First-principles data

| Crystal | Case | Functional | Remark | Result |
|---|---|---|---|---|
| tetragonal (P42/nmc) phase of HfO₂ doped with Gd on 6.25% of cation sites, with 1.56% of the O sites vacant for charge compensation | clamped to the polar phase's (111) plane at +3% biaxial strain, in its own lowest orientation, one quasi-random Hf30Gd2O63 cell | HSE06 on r²SCAN+rVV10 geometries | the same calculation in r2SCAN+rVV10 missed its lab check; the tetragonal cell is distorted, and is tetragonal only on average | total energy relative to the ferroelectric orthorhombic (Pca2_1) film -4.9 meV per formula unit |
| N-covered Rh(100) surface (atomic N adlayer) | 1.16 nm² cell | r²SCAN+rVV10//rev-vdW-DF2 | - | mean formation energy per adsorbate at 0.9 per nm², against N₂(g) -0.71 eV; mean formation energy per adsorbate at 3.4 per nm², against N₂(g) -0.71 eV; mean formation energy per adsorbate at 5.2 per nm², against N₂(g) -0.67 eV; mean formation energy per adsorbate at 6.9 per nm², against N₂(g) -0.66 eV; mean formation energy per adsorbate at 7.7 per nm², against N₂(g) -0.50 eV |